Simulation summary

According to r²SCAN, danburite (CaSi2B2O8) has a CBM effective mass of 0.55 m_0.
According to r²SCAN, Lu5Si3O [I4/mcm, tetragonal] has a net magnetic moment μ of 0.11 μ_B/atom.
At the r²SCAN level, YSc2Ni2 [Cmc21, orthorhombic] shows a minimum scandium–nickel bond distance d_min of 2.50 Å and a minimum yttrium–nickel bond distance d_min of 2.98 Å.
According to r2SCAN+rVV10, K2USnTe4 [P2/m, monoclinic] has an electric field gradient Vzz at Sn of 2.43 ×10²¹ V/m² and a η of the EFG at Sn of 0.48.
At the r²SCAN level, Y11Pt4Al9 [Cmmm, orthorhombic] shows an Y 4d projected DOS at the Fermi level (states/eV per Y atom) of 0.56, a Pt 5d projected DOS at the Fermi level (states/eV per Pt atom) of 0.12 and an Al 3p projected DOS at the Fermi level (states/eV per Al atom) of 0.28.
According to r2SCAN+U, Ba2Zn2Ga2Cr7Sn2O22 [P-3m1] has a Ga 4p electron count per atom (filled states) of 0.8, a centroid of the occupied Ga 4p PDOS (EF = 0) of -4.38 eV, a Cr 3d electron count per atom (filled states) of 4.1, a centroid of the occupied Cr 3d PDOS (EF = 0) of -2.63 eV, a Sn 5s electron count per atom (filled states) of 0.6 and a centroid of the occupied Sn 5s PDOS (EF = 0) of -7.43 eV.
At the r²SCAN level, Zr2TaRu3 [Cmmm, orthorhombic] shows a density of states at the Fermi level of 0.54 per eV per atom.
According to r²SCAN, NbGa2 [Pnma, orthorhombic] has a plasma frequency of 2.78 eV, an rms Fermi velocity ⟨v_F²⟩^(1/2) of 3.75 ×10⁵ m/s, a ρλ of 26.2 ×10⁻¹⁶ Ω m², a lowest Drude plasma frequency of 2.38 eV, a ħω_p (max) of 3.08 eV and an electrical resistivity times electron mean free path (ρ·λ) for transport along the best axis of 23.4 ×10⁻¹⁶ Ω m².
According to r2SCAN+rVV10, Cs3Mg2HgCl9 [P-3m1, trigonal] has a ΔE(VB1–VB2) of 0.00 eV.
At the r2SCAN+U level, CdNi2TeO6 [R3, rhombohedral] shows a valence band effective density of states Nv at room temperature of 7.2e+20 per cm³, a separation of the two highest valence bands in the VBM spin channel of 0.00 eV and a magnitude of the VBM offset between spin channels of 0.16 eV.
At the r²SCAN level, In(SH)S [Pmn21, orthorhombic] shows a 11 component of the elastic stiffness tensor in Voigt notation of 109 GPa, a 12 component of the elastic stiffness tensor in Voigt notation of 30.5 GPa, a 13 component of the elastic stiffness tensor in Voigt notation of 48.1 GPa, a 22 component of the elastic stiffness tensor in Voigt notation of 78.5 GPa, a 23 component of the elastic stiffness tensor in Voigt notation of 30.6 GPa and a 33 component of the elastic stiffness tensor in Voigt notation of 77.6 GPa.
At the r2SCAN+U+rVV10 level, FeAl2I8 [C2/m, monoclinic] shows a formation enthalpy of -0.66 eV/atom.
At the r²SCAN level, KZnBe3F9 [P-6c2, hexagonal] shows an electric field gradient Vzz at K of 2.13 ×10²¹ V/m², a η of the EFG at K of 0.00, a K NQCC (absolute value) of 3.11 MHz, a highest K NQR frequency of 1.55 MHz, an electric field gradient Vzz at Zn of 0.031 ×10²¹ V/m² and a η of the EFG at Zn of 0.00.
At the r²SCAN level, LuCuS2 [Pnma] shows a 11 component of the elastic stiffness tensor in Voigt notation of 120 GPa, a 12 component of the elastic stiffness tensor in Voigt notation of 48.3 GPa, a 13 component of the elastic stiffness tensor in Voigt notation of 60.6 GPa, a 22 component of the elastic stiffness tensor in Voigt notation of 141 GPa, a 23 component of the elastic stiffness tensor in Voigt notation of 50.6 GPa and a 33 component of the elastic stiffness tensor in Voigt notation of 146 GPa.
According to r2SCAN+rVV10 shifted to the HSE06 gap, Al2TeSe4 [I4/m, tetragonal] has a RI at 589 nm (polarization ⊥ c) of 3.55 and a refractive index at 589 nm for light polarized along c of 2.51.
According to r²SCAN, Sc4SbSe2 [Cmcm] has a minimum scandium–selenium bond distance d_min of 2.59 Å and a minimum scandium–antimony bond distance d_min of 2.89 Å.